DFT results

Q: What does DFT (r2SCAN) give for FePd3 [Imm2]?
A: The g(EF) is 0.51 per eV per atom.

Task: estimate the r²SCAN+rVV10 result for Cs2AuBr5 [I4mm].
Answer: main component Vzz of the EFG tensor at Cs 5.41 ×10²¹ V/m², EFG asymmetry parameter η at the Cs site 0.16, absolute value of the nuclear quadrupole coupling constant of cesium 0.449 MHz and highest nuclear quadrupole resonance frequency of cesium 0.096 MHz

Task: estimate the r²SCAN+rVV10 shifted to the HSE06 gap result for monoclinic FrNbOBr4 [C2].
Answer: refractive index nb at 589 nm 2.02, n (λ = 589 nm, E nearly ⊥ ab) 2.28 and n(589 nm) at 8° from the a axis 2.41

Q: What does hybrid DFT (HSE06) give for tetragonal Na2SrAsH [P4/mmm]?
A: The calculated energy band gap is 1.07 eV.